r²SCAN gives Ra2CeO4 [Pbam] a computed minimum direct energy gap of 2.57 eV.

r²SCAN predicts that thortveitite-type Ca2As2O7 has a computed minimum direct energy gap of 4.49 eV.

HSE06 gives Li3(TeO3)(OH) [P21/m] a computed minimum direct energy gap of 5.19 eV.

HSE06 gives ordered Ga0.75Al0.25Sb0.25As0.75 [P63mc] a computed minimum direct energy gap of 1.41 eV.

HSE06 gives Ag3AsS4 [Pmn21] a computed minimum direct energy gap of 1.57 eV.

HSE06 gives Y2BiO4I [P4/mmm] a computed minimum direct energy gap of 3.08 eV.

HSE06 predicts that BeCrO4 [I-4] has a computed minimum direct energy gap of 4.09 eV.

r²SCAN+rVV10 predicts that K2YbI2Br2 [Pbam] (no spin) has a computed minimum direct energy gap of 0.59 eV.

HSE06 gives SrCd2Br6 [R-3] a computed minimum direct energy gap of 4.25 eV.

HSE06 gives ordered Hg0.5Cd0.5O [P63/mmc] a computed minimum direct energy gap of 1.93 eV.

r²SCAN+rVV10 gives K4MgCl6 [R-3c] a computed minimum direct energy gap of 5.76 eV.

Experimentally, Mg2GeSe4 (orthorhombic, Pnma) has a band gap of 2.02 eV (single crystal). HSE06+D3 predicts that Mg2GeSe4 [I-4] has a computed minimum direct energy gap of 2.71 eV, a D_calc of 4.19 g/cm3 and a formation energy with respect to competing phases of 87 meV per atom.